At the HSE06 level, BeZn<sub>3</sub>SeTe<sub>3</sub> (Pmm2, No. 25) shows a volume of 25.7 Å³ per atom.
At the r2SCAN level, Cu<sub>2</sub>InBS<sub>4</sub> (I-4, No. 82) shows a mean lattice thermal conductivity at 300 K of 4.263 W/(m K), a lattice thermal conductivity across the c axis at 300 K of 4.229 W/(m K), a lattice thermal conductivity along the c axis at 300 K of 4.333 W/(m K) and a mean lattice thermal conductivity at 300 K with a single isotope of each element of 4.303 W/(m K).
According to AM05, ordered Mg<sub>0.4</sub>Hg<sub>0.2</sub>Zn<sub>0.4</sub>Te (R3m, No. 160) has a formation energy of -0.45 eV per atom.
At the PBEsol level, CsTlCu<sub>2</sub>Br<sub>3</sub>Cl (P1, No. 1) ((001) in-plane biaxial strain of +2.4%, no out-of-plane cell relaxation) shows a lowest optical phonon at the zone centre (negative if imaginary) of 19.73 cm⁻¹, a mean electronic relative permittivity of 3.637 and a long-wavelength refractive index (mean over directions) of 1.907.
At the LDA level, BeCu<sub>2</sub>SiS<sub>4</sub> (I-42m, No. 121) shows a calculated band gap of 1.42 eV.
At the r2SCAN level, Hf5InPt4 (C2/m) shows a formation energy of -0.84 eV per atom.
According to PET-OMat-S (machine-learned potential), MoPt<sub>4</sub> (I4/m, No. 87) (-0.5% equibiaxial strain in (001)) (remark: without LO-TO splitting) has a highest zone-center phonon frequency of 168 cm⁻¹.
According to MACE-MPA-0 (machine-learned potential), CsY<sub>2</sub>TlSe<sub>4</sub> (P-6m2, No. 187) has a lowest optical phonon at the zone centre (negative if imaginary) of 33.54 cm⁻¹.